Computed values

* OH-terminated m-HfO$_2$(001) (7.6 bridging OH nm⁻²), N atom (in C8H24N4Ta; bonded to 2 C and Ta, and to Hf of the surface; one of 2 alike) of the adsorbed product of the step O-H* + Ta(NMe2)5 → O-Ta(NMe2)4* + HNMe2, coverage 0.95 per nm²: PBEsol ΔSCF on r2SCAN+rVV10 geometries (remark: not checked against measurements; the product may have lower forms) core-level N 1s binding-energy shift relative to N bonded to 2 C and Ta in gaseous Ta(NMe2)5, a mean over 5 such atoms -0.06 eV
* rock salt AlN with In on 4.17% of the cation sites and La on 4.17% of the cation sites, stress-free, one quasi-random Al44In2La2N48 cell: r2SCAN+rVV10 effective number of nearest neighbors of N 5.5, mean bond length at N sites 2.045 Å
* GaEt3 adsorbed on 4H-SiC(0001), with one H on each top Si atom, coverage 1.02 per nm², intact: rev-vdW-DF2//r2SCAN+rVV10 (remark: not checked against measurements) binding energy to the surface (negative if bound) -0.56 eV
* NTa$_2$ (P$\bar{3}$1m, No. 162), diffusion of interstitial antimony: optB86b-vdW on r2SCAN geometries (remark: not checked against measurements) in-plane migration barrier, (001) plane 1.18 eV, migration barrier in all three dimensions 2.76 eV, formation energy of the highest transition state for Sb migration, referenced to bulk Sb 9.94 eV
* dissociation of adsorbed SiHI$_3$ into adsorbed SiI$_3$ and H on Mo/Si-terminated tetragonal MoSi$_2$(110): rev-vdW-DF2 (remark: not checked against measurements) reaction energy for separately adsorbed reactants and products -0.11 eV
* InN(0001) with H background coverage around the reaction site, reaction GaCH3(g) + NH2* → NH(GaH(CH3))* (insertion in a surface bond) at a surface In atom, H on three top atoms in four, a neighbouring In bears H, 1.30 nm² cell: HSE06-D3(BJ)//r2SCAN+rVV10 (remark: not checked against measurements; the path was followed in a higher electronic state; the surface rearranged as it relaxed) ΔE$_{TS}$ with reactants at infinite separation as reference -0.88 eV, reverse activation barrier E$_a$(rev) 0.89 eV
* (101)-oriented alpha-cristobalite SiO$_2$ with 4.9 Q3 Si-OH surface sites per nm², band of the bend of OH bonded to Al (mixed with the motion of the slab's own bonds; the lower in wavenumber of 2 such; one mode per cell) at the reacting site before the step Al-O-H* + HfCl4 → Al-O-HfCl3* + HCl (earlier: AlMe3 monomer binds at O-H and loses Me as CH4, then H2O replaces the grafted group's Me with OH, releasing CH4 (twice)), 1.6 nm² cell: r2SCAN+rVV10 (remark: less sure, as it couples to atoms that were held) participation of the named motion in the band 51 %
* amorphous In-Ga-Zn oxide (In:Ga:Zn = 3:1:1), In atom (bonded to 6 O; 3.78 Å from the defect) at an O vacancy (charge +2; the missing O was bonded to 2 In and 1 Ga; nearest metals Ga at 2.1 Å, In at 2.2 Å, In at 2.3 Å, In at 3.2 Å and Zn at 3.3 Å): r²SCAN (remark: not checked against measurements; a learned potential made the glass; includes a lasting rearrangement of the glass; without the cell's charged background, about 0.2 eV higher per unit of positive charge; with the core hole its sign may differ) ΔE$_B$(In 1s, initial state) with respect to the pristine-film In average -0.14 eV, change in the atom's initial-state In 1s binding energy on introducing the defect -0.31 eV
* monolayer MoS2, with one top S in 16 missing, reaction WF6 → WF5* + F* (dissociative adsorption), 1.40 nm² cell: r2SCAN+rVV10 (remark: the saddle covers only part of the step) q$_B$(reacting Mo, TS) 1.37 e, q$_B$(reacting S, TS) -0.64 e, q$_B$(reacting W, TS) 3.05 e, q$_B$(reacting F, TS) -0.76 e
* the reaction Ni(cyclo[CCHCHCHCH])(NO)* → Ni(NO)* + cyclo[CCHCHCHCH]* on Al-terminated NiAl(100): harmonic transition-state theory on RPBE//rev-vdW-DF2 (remark: a lower path, on which other bonds change too, may exist) log₁₀(k_−1/s⁻¹), reverse step, per site with θ = 1 for each reacting adsorbate, T = 300 °C 3.0
* ordered ZnSe$_{0.25}$S$_{0.75}$ (P$\bar{4}$3m, No. 215), substitutional calcium impurity at the zinc site (CaZn), an ordered alloy, with the pure elements as reservoirs: HSE (remark: not checked against measurements) formation energy (E$_F$ = E$_g$/2) -1.35 eV, favoured charge state with the Fermi energy at the middle of the band gap 0.00 e, E$_{form}$ at the VBM (q = 0) -1.35 eV
* reaction Ru(acac)2(CO)$_2$* → Ru(acac)(CO)$_2$* + acac* on Ru(0001) precovered with 5.0 O per nm², 1.59 nm² cell, acac: acetylacetonate: r2SCAN+rVV10//rev-vdW-DF2 (remark: the same calculation in rev-vdW-DF2 missed its lab check on clean surfaces' barriers; a lower path may have been missed; DFT didn't follow the whole path) barrier height from the adsorbed reactant to the transition state 0.76 eV
* In-Ga-Zn oxide (amorphous, 10:1:1 metal atomic ratio), O atom (bonded to 3 In and 1 Ga; 2.94 Å from the defect) at an O vacancy holding two H (charge 0; as two H on metals; the missing O was bonded to 3 In and 1 Ga; nearest metals Ga at 1.8 Å, In at 2.3 Å, In at 2.4 Å, In at 2.5 Å and In at 3.6 Å): r²SCAN (remark: such values missed their lab check; a learned potential made the glass; includes a lasting rearrangement of the glass) oxygen-17 quadrupolar coupling C_Q -2.55 MHz, asymmetry η$_Q$ of the quadrupole coupling tensor 0.30
* In-Ga-Zn oxide (amorphous, 1:3:6 metal atomic ratio), O atom (bonded to 1 Ga and 3 Zn; 3.49 Å from the defect) at interstitial H (charge -1; as a hydroxyl; nearest metals Zn at 2.5 Å, Ga at 2.5 Å, Zn at 2.5 Å, Ga at 2.7 Å and Zn at 3.0 Å): HSE06 on r2SCAN geometries (remark: such values missed their lab check; a learned potential made the glass; metals trap two of the electrons, and in HSE06 such forms are almost never as stable as charge +1; includes a lasting rearrangement of the glass) oxygen-17 quadrupolar coupling C_Q 3.60 MHz
* CF adsorbed on Si(100)-(2×1), with one OH and one H on each dimer, and every OH on the same side of the row, coverage 0.85 per nm², intact: RPBE-D3//r2SCAN+rVV10 (remark: not checked against measurements; the surface is metastable, as it has a lower form; at best metastable, as a reacted form is lower in r2SCAN+rVV10) binding energy to the surface (negative if bound) -1.01 eV
* c-In$_2$O$_3$, titanium–vacancy complex (TiIn–VIn), on the In site with 6 O neighbours at a mean 2.18 Å and the In site with 6 O neighbours at a mean 2.19 Å, net spin 1 μB at charge +1 and 0 μB at charge 0: r²SCAN (remark: one charge is never the lowest (negative U); a lower electronic state was found; such barriers missed their lab check, and real ones can be far lower) classical electron capture barrier at charge +1 from the configuration coordinate diagram 0.08 eV, Marcus electron-capture barrier, q = +1 0.05 eV
* H2O adsorbed on Hf/N-terminated HfN(100): detailed balance with unit sticking on optB88-vdW//rev-vdW-DF2 (remark: the same calculation in rev-vdW-DF2 missed its lab check on binding energies) lg(k$_{des}$/s⁻¹) at T = 200 °C 6.9, lg(k$_{des}$/s⁻¹) at T = 300 °C 8.2, lg(k$_{des}$/s⁻¹) at T = 400 °C 9.2
* anatase O$_2$Ti, nitrogen–nitrogen complex (NO–NO), charge +1, spin 1/2, about Cs symmetry, nucleus: N with 1 N at 1.31 Å and 2 Ti at 1.90 to 1.93 Å, part of the defect, 1.31 Å from the atom with the most spin: HSE (remark: this charge is never the stable one) p-orbital spin population in the atom's PAW sphere 0.209 electrons
* a-GaZnO (Ga:Zn = 1:5), Zn atom (bonded to 4 O; 3.66 Å from the defect) at an O vacancy holding one H (charge +1; as H on metal; the missing O was bonded to 1 Ga and 3 Zn; nearest metals Zn at 1.9 Å, Ga at 2.0 Å, Zn at 2.0 Å, Zn at 2.4 Å and Zn at 3.1 Å): HSE06 on r2SCAN geometries (remark: such values missed their lab check; a learned potential made the glass) zinc-67 quadrupolar coupling C_Q 24.8 MHz
* ordered Hf$_{0.5}$Zr$_{0.5}$O$_2$ (Pc, No. 7), strontium–titanium complex (SrHf–TiHf), an ordered alloy, in its lowest form at each charge: HSE (remark: the pair may not be bound; not checked against measurements) charge-state transition level (2-/3-) referenced to the VBM 4.24 eV, ∂(ε(-2/-3) − E$_{VBM}$)/∂P 22 meV/GPa, ∂(E$_{CBM}$ − ε(-2/-3))/∂P -11 meV/GPa
* alpha-BeO, substitutional magnesium impurity at the beryllium site (MgBe), charge -2: r2SCAN + T-matrix (remark: not checked against measurements; the defect's scattering is probably a little low; a charged defect's resonance can depend on the cell's size) frequency of the lowest phonon-scattering resonance, sharp or broad, determined from scattering phase shifts 3.5 THz
* Ru diffusion along the Σ9 (114)[1-10] symmetric tilt grain boundary in bcc Mo: GGA-PBEsol (remark: the same calculation in r2SCAN missed its lab check) [1$\bar{1}$0] diffusion activation energy, migration plus any defect formation 2.17 eV, [22$\bar{1}$] diffusion activation energy, migration plus any defect formation 3.03 eV, activation energy difference relative to bulk diffusion, along the easiest direction -1.59 eV, lowest grain-boundary diffusion activation energy relative to bulk, including the segregation energy -2.70 eV
* interstitial H near the interfaces of ZrO$_2$ over SiO$_2$ on Si(001), 1.0 Å into the amorphous ZrO2 from interface 3, the second interface of SiO2 with ZrO2, bonded to 1 O at charge +1, bonded to 2 Zr at charge -1: HSE (remark: one site in one model) net spin polarization N↑ − N↓ in charge state +1 0.00 μ_B, nearest-neighbor distance of the H atom, to O, charge state +1 0.996 Å, intrinsic atomic orbital charge, H atom, q = +1 0.36 e
* β-N$_4$Si$_3$, vacancy–hydrogen complex ($\mathrm{V_{Si}}$–$\mathrm{H_{i}}$), net spin 1 μB at charge 0 and 0 μB at charge -1: r²SCAN (remark: this method missed its lab check) charge-state transition level (0/-) referenced to the VBM 0.55 eV, charge-state transition level (0/-) under the CBM 4.44 eV